Calculated properties

At the MACE-MPA-0 (machine-learned potential) level, Ir on the Co site (8-fold site) in Co3Fe2 in I4/mmm (on 1 of 15 sublattice sites) shows a substitution energy E_sub of 0.31 eV. At the SevenNet-0 (machine-learned potential) level, Zn substituting for In in Mg3HfIn4 in C2/m (1 in 16) shows a substitution energy E_sub of 0.05 eV. At the r²SCAN level, Mn on the Cu site in stannite-type SnHgCu2Se4 (on 1 of 8 sublattice sites) shows a substitution energy E_sub of -0.60 eV. According to PET-OMat-S (machine-learned potential), Bi substituting for Sb (site 1 of 2) in Zr2TiNi4Sb4 in I-42m (1 in 12) has a substitution energy E_sub of 0.78 eV.